DFT results

Formula, Space group, Case, Functional, Result
trigonal Al5Si4C4N5, P3m1, -, r2SCAN+rVV10, formation energy -1.03 eV/atom
tetragonal Ru2GaAlGe (ruthenium gallium aluminum germanide), I4_1/amd, -, r2SCAN-L, volume 14.0 Å³/atom
hexagonal Ni3InC (nickel indium carbide), P6_3/mmc, -, r²SCAN, bulk modulus 159 GPa
cubic NiO2 (nickel oxide), Fd-3m, -, r2SCAN+U, bulk modulus 123 GPa
NiV3O6, R3, (10-14) surface, r²SCAN, surface energy 1.25 J/m2
orthorhombic Ti2BO, Pmmm, -, r²SCAN, formation energy -1.82 eV/atom
ZnIn4As4Te, Cc, -, HSE06, calculated band gap 0.71 eV
monoclinic CoSbAs, P2_1/c, -, r2SCAN+rVV10, net magnetic moment 0.00 μB/atom
tetragonal Cs2Ba4CuZn4Ge4Si25, I-4, -, r²SCAN, volume 21.7 Å³/atom
Nb3Ir2SnO, Fd-3m, (100) surface, r²SCAN, work function 3.64 eV
Mg4(CN2)3Cl2, P-3m1, -, r2SCAN+rVV10, formation energy -1.05 eV/atom
corundum-type Mg4Ta2O9, -, -, HSE06, calculated least direct gap 6.03 eV; calculated band gap with spin-orbit coupling 5.97 eV; density 6.20 g/cm³; energy above competing phases -28 meV/atom
Ni6GaSi, P4/mmm, (112) surface, RPBE, adsorption energy of C by RPBE 2.28 eV; adsorption energy of O by RPBE 0.16 eV; adsorption energy of C less that of O by RPBE 2.13 eV
orthorhombic Gd2Zr2O7 (gadolinium zirconium oxide), Ama2, -, r²SCAN, formation energy -3.74 eV/atom
orthorhombic ZnBeSe2 (zinc beryllium selenide), Pna2_1, arsenic replacing selenium (As_Se), "the study of a defect (r2SCAN, against HSE06's band edges, with one trapped carrier's self-interaction removed)", "defect's formation energy in mid-gap, under the growth that favours it 0.19 eV"
Cd2ZnTe3, Cc, -, HSE06, calculated band gap 1.76 eV